With r2SCAN molecular dynamics, we obtain for the recoil ejection of F from the surface of F/Si(100)-(2×1) (two F per dimer, one on each atom) (kick 50° from the outward normal at a random open azimuth to the F atom, which has 1 F-Si bond to the surface and is outermost, 1.18 nm² cell at 0 K, one trajectory after a recoil of 9.212 eV) a maximum attractive force on the departing F atom of 3.95 eV/Å, an upward displacement of the F atom at maximum force of 0.39 angstrom, a θ_exit (from the surface normal, as the F comes clear) of 62 degrees, a lateral KE of the ejected F as it comes clear of 2.09 eV, an instantaneous kinetic energy of the substrate atoms as the F breaks clear of 0.45 eV and a maximum atomic displacement in the slab as the F atom clears the surface of 0.58 angstrom.
With r2SCAN molecular dynamics, we obtain for the recoil ejection of F from the surface of H-terminated Si0.5Ge0.5(100)-(2×1) (one H per dimer atom) after addition of 4.9 HF per nm² (kick along the outward normal to the F atom, which has 1 F-Si bond to the surface and is outermost, 1.22 nm² cell at 0 K, one trajectory after a recoil of 7.923 eV) a maximum attractive force on the departing F atom of 4.60 eV/Å, an upward displacement of the F atom at maximum force of 0.53 angstrom, a θ_exit (from the surface normal, as the F comes clear) of 21 degrees, a lateral KE of the ejected F as it comes clear of 0.10 eV, an instantaneous kinetic energy of the substrate atoms as the F breaks clear of 1.00 eV and a maximum atomic displacement in the slab as the F atom clears the surface of 1.13 angstrom.